PtCoFe (No. 194); EAM (force field); elastic stiffness coefficient c44: 24.09 GPa; ν_H: 0.386; longitudinal wave velocity of the polycrystalline aggregate: 4.581 km s⁻¹; polycrystalline transverse sound velocity: 1.976 km s⁻¹; Debye temperature (elastic): 291.7 K
Al3Ir2Nb (No. 123); PET-OMat-S (machine-learned potential); elastic stiffness coefficient c44: 118.1 GPa; ν_H: 0.274; longitudinal wave velocity of the polycrystalline aggregate: 5.542 km s⁻¹; polycrystalline transverse sound velocity: 3.091 km s⁻¹; Debye temperature (elastic): 417.5 K
Mg2TlCsSb2 (No. 164); MACE-MPA-0 (machine-learned potential); elastic stiffness coefficient c44: 12.00 GPa; ν_H: 0.246; longitudinal wave velocity of the polycrystalline aggregate: 2.768 km s⁻¹; polycrystalline transverse sound velocity: 1.606 km s⁻¹; Debye temperature (elastic): 162.6 K
AuBi (P63/mmc); PET-OMat-S (machine-learned potential); elastic stiffness coefficient c44: 15.04 GPa; ν_H: 0.461; longitudinal wave velocity of the polycrystalline aggregate: 2.498 km s⁻¹; polycrystalline transverse sound velocity: 0.674 km s⁻¹; Debye temperature (elastic): 77.01 K
CuRuAl12 (R-3); MACE-MPA-0 (machine-learned potential); elastic stiffness coefficient c44: 34.87 GPa; ν_H: 0.370; longitudinal wave velocity of the polycrystalline aggregate: 6.156 km s⁻¹; polycrystalline transverse sound velocity: 2.797 km s⁻¹; Debye temperature (elastic): 377.1 K
Pd3Co4 (No. 139); PET-OMat-S (machine-learned potential); elastic stiffness coefficient c44: 101.3 GPa; ν_H: 0.307; longitudinal wave velocity of the polycrystalline aggregate: 5.163 km s⁻¹; polycrystalline transverse sound velocity: 2.724 km s⁻¹; Debye temperature (elastic): 386.8 K
Ni3CaSiGe3O12 (No. 148); PET-OMat-S (machine-learned potential); elastic stiffness coefficient c44: 113.2 GPa; ν_H: 0.262; longitudinal wave velocity of the polycrystalline aggregate: 7.895 km s⁻¹; polycrystalline transverse sound velocity: 4.483 km s⁻¹; Debye temperature (elastic): 699.2 K
SnGe7 (No. 115); PBEsol; elastic stiffness coefficient c44: 47.97 GPa; ν_H: 0.241; Vickers hardness (empirical model): 5.998 GPa; longitudinal wave velocity of the polycrystalline aggregate: 4.665 km s⁻¹; polycrystalline transverse sound velocity: 2.725 km s⁻¹; Debye temperature (elastic): 310.5 K